Calculated properties

## rhombohedral Ca2IrBiO6 [No. 148]
MACE-MPA-0 (machine-learned potential) results
formation energy per atom: -1.9 eV/atom

## tetragonal Ru2Al3 [No. 139]
RPA@r2SCAN results
formation energy per atom: -0.7 eV/atom

## monoclinic NbOI2 [No. 12]
LDA results
remark: doubtful: it includes the strain energy of another functional's geometry
formation energy per atom: -1.8 eV/atom

## Rh3AgCu4 [Cm]
HSE06 results
remark: doubtful: it includes the strain energy of another functional's geometry
formation energy per atom: 0.1 eV/atom

## SrAuO2 [Cmmm]
LDA results
remark: doubtful: it includes the strain energy of another functional's geometry
formation energy per atom: -1.7 eV/atom

## trigonal BeHg5Te6 [No. 156]
LAK results
remark: doubtful: it includes the strain energy of another functional's geometry
formation energy per atom: 0.0 eV/atom

## orthorhombic Zr2FeCo2 [No. 71]
SevenNet-l3i5 (machine-learned potential) results
formation energy per atom: -0.3 eV/atom

## tetragonal MgTiO3 [No. 99]
vdW-DF2 results
formation energy per atom: -3.1 eV/atom
measured: MgTiO3 (geikielite, rhombohedral, R-3): formation enthalpy -1573 kJ/mol (298 K)